AlN, Si_Al–Ca_Al, charge +1, spin 1/2, about C1 symmetry, nucleus: Al with 4 N at 1.86 to 1.94 Å, 1.94 Å from the atom with the most spin by HSE06 (remark: the isotropic part lacks core polarization) -> smallest-magnitude principal component of A(²⁷Al) -19.7 MHz, ²⁷Al principal hyperfine constant Aii (middle in magnitude) -22.1 MHz, largest-magnitude principal component of A(²⁷Al) -23.0 MHz
theta-Al₂O₃, Hf_Al–F_O, charge -1, spin 1/2, on the O site with 3 Al at a mean 1.83 Å and the Al site with 6 O at a mean 1.93 Å, about C1 symmetry, nucleus: Al with 5 O at 1.85 to 2.03 Å, 2.86 Å from the atom with the most spin by HSE06 (remark: the isotropic part lacks core polarization) -> smallest-magnitude principal component of A(²⁷Al) 242 MHz, ²⁷Al principal hyperfine constant Aii (middle in magnitude) 242 MHz, largest-magnitude principal component of A(²⁷Al) 285 MHz